## atomic O on the Al-terminated θ-CuAl2(001) surface, the most weakly bound atom of an adsorbed layer of 5.5 O atoms/nm² (4 per cell), with the others left on the surface, most stable site
rev-vdW-DF2 results
O vib. freq. (fixed host, min. of 3 modes): 358 cm-1
vibrational wavenumber of O in the frozen host (intermediate mode of three): 415 cm-1
O vibrational frequency (highest of three modes, frozen lattice): 484 cm-1

## single O atom inserted into amorphous Ir45Ta55, in one cell, at the highest saddle of the easiest endless path, with nearby atoms Ta 1.96, Ta 2.00, Ta 2.01, Ir 2.19 Å away
r2SCAN results
remark: a learned potential made the glass; no mode is imaginary here, as the unstable one also moves the host
ω_min of the three O vibrational modes in the frozen-host approximation: 210 cm-1
frequency of the second-lowest of the three oxygen vibrational modes with the host held fixed: 590 cm-1
O vibrational frequency (frozen host, highest of three modes): 633 cm-1

## single O atom inserted into amorphous TaC, one cell, ground-state site, nearby Ta at 2.02, 2.09, 2.10 and 2.10 Å
r2SCAN results
remark: a most stable site has a host atom moved to another place, and a lower one may have been missed; a learned potential made the glass
ω_min of the three O vibrational modes in the frozen-host approximation: 496 cm-1
frequency of the second-lowest of the three oxygen vibrational modes with the host held fixed: 531 cm-1
O vibrational frequency (frozen host, highest of three modes): 644 cm-1

## O_ad on the (111) face of Pt, lowest-energy site at a coverage of 2.1 O/nm²
rev-vdW-DF2 results
O vib. freq. (fixed host, min. of 3 modes): 366 cm-1
vibrational wavenumber of O in the frozen host (intermediate mode of three): 369 cm-1
O vibrational frequency (highest of three modes, frozen lattice): 425 cm-1

## single O atom inserted into amorphous WSi2, one cell, ground-state site, nearby Si at 1.70, 1.75 and 1.91 Å
r2SCAN results
remark: a learned potential made the glass
ω_min of the three O vibrational modes in the frozen-host approximation: 304 cm-1
frequency of the second-lowest of the three oxygen vibrational modes with the host held fixed: 401 cm-1
O vibrational frequency (frozen host, highest of three modes): 700 cm-1

## the transition state for diffusion of O into the Ru(0001) surface, the most weakly bound atom of an adsorbed layer of 5.2 O atoms/nm² (3 per cell), with the others left on the surface, between its most stable site up to 2.15 Å deep and that 2.15 to 4.3 Å deep
rev-vdW-DF2 results
O vibrational frequency (lower of two transverse modes, frozen lattice): 702 cm-1
higher of the two O vibrational frequencies perpendicular to the path (host atoms fixed): 734 cm-1

## the transition state for diffusion of O into the Al/Ni-terminated NiAl(110) surface, the most weakly bound atom of an adsorbed layer of 10.0 O atoms/nm² (7 per cell), with the others left on the surface, between its most stable site up to 2.15 Å deep and that 2.15 to 4.3 Å deep
rev-vdW-DF2 results
O vibrational frequency (lower of two transverse modes, frozen lattice): 367 cm-1
higher of the two O vibrational frequencies perpendicular to the path (host atoms fixed): 514 cm-1

## transition state for inward diffusion of O at CoAl(110) with mixed Al/Co termination, the most weakly bound atom of an adsorbed layer of 10.3 O atoms/nm² (7 per cell), with the others left on the surface, between its most stable site up to 2.15 Å deep and that 2.15 to 4.3 Å deep
rev-vdW-DF2 results
O vibrational frequency (lower of two transverse modes, frozen lattice): 350 cm-1
higher of the two O vibrational frequencies perpendicular to the path (host atoms fixed): 734 cm-1

## an extra O atom in amorphous Ta75Si25, in one cell, at the most stable site, with nearby atoms Ta 2.07, Ta 2.11, Ta 2.12, Ta 2.14, Ta 2.15 Å away
r2SCAN results
remark: a learned potential made the glass
ω_min of the three O vibrational modes in the frozen-host approximation: 464 cm-1
frequency of the second-lowest of the three oxygen vibrational modes with the host held fixed: 529 cm-1
O vibrational frequency (frozen host, highest of three modes): 577 cm-1

## O/TaSi2(10-12) (Si-terminated surface), lowest-energy site at a coverage of 1.0 O/nm²
rev-vdW-DF2 results
O vib. freq. (fixed host, min. of 3 modes): 307 cm-1
vibrational wavenumber of O in the frozen host (intermediate mode of three): 371 cm-1
O vibrational frequency (highest of three modes, frozen lattice): 525 cm-1

## O absorbed interstitially just beneath the RhAl(110) surface with Al/Rh termination, 4 O* per cell, areal density 5.3 nm⁻², weakest-binding one moved to its minimum-energy site 2.15–4.3 Å under the surface, other O* staying adsorbed
rev-vdW-DF2 results
O vib. freq. (fixed host, min. of 3 modes): 353 cm-1
vibrational wavenumber of O in the frozen host (intermediate mode of three): 535 cm-1
O vibrational frequency (highest of three modes, frozen lattice): 563 cm-1

## O(ads) on the (Al,Sc)-terminated (111) face of Al3Sc, least tightly bound of 9 adsorbed O per cell (10.3 per nm²), on its energetically most favorable site, with the others kept on the surface
rev-vdW-DF2 results
remark: the layer reconstructs the surface, and other reconstructions may be lower
O vib. freq. (fixed host, min. of 3 modes): 328 cm-1
vibrational wavenumber of O in the frozen host (intermediate mode of three): 436 cm-1
O vibrational frequency (highest of three modes, frozen lattice): 660 cm-1

## an extra O atom in amorphous TiN, in one cell, at the most stable site, with nearby atoms Ti 1.91, Ti 1.95, Ti 2.31 Å away
r2SCAN results
remark: a most stable site has a host atom moved to another place, and a lower one may have been missed; a learned potential made the glass
ω_min of the three O vibrational modes in the frozen-host approximation: 261 cm-1
frequency of the second-lowest of the three oxygen vibrational modes with the host held fixed: 355 cm-1
O vibrational frequency (frozen host, highest of three modes): 499 cm-1

## O/NbSi2(10-12) (Si-terminated surface), lowest-energy site at a coverage of 1.0 O/nm²
rev-vdW-DF2 results
O vib. freq. (fixed host, min. of 3 modes): 301 cm-1
vibrational wavenumber of O in the frozen host (intermediate mode of three): 355 cm-1
O vibrational frequency (highest of three modes, frozen lattice): 547 cm-1

## an extra O atom in amorphous Ru72B28, in one cell, at the most stable site, with nearby atoms Ru 1.98, Ru 1.98, Ru 2.01, Ru 2.02 Å away
r2SCAN results
remark: a learned potential made the glass
ω_min of the three O vibrational modes in the frozen-host approximation: 456 cm-1
frequency of the second-lowest of the three oxygen vibrational modes with the host held fixed: 569 cm-1
O vibrational frequency (frozen host, highest of three modes): 582 cm-1

## O absorbed interstitially just beneath the IrAl(110) surface with Al/Ir termination, 3 O* per cell, areal density 5.9 nm⁻², weakest-binding one moved to its minimum-energy site 2.15–4.3 Å under the surface, other O* staying adsorbed
rev-vdW-DF2 results
remark: a whole plane shifted sideways, so it may depend on the slab's size
O vib. freq. (fixed host, min. of 3 modes): 397 cm-1
vibrational wavenumber of O in the frozen host (intermediate mode of three): 465 cm-1
O vibrational frequency (highest of three modes, frozen lattice): 639 cm-1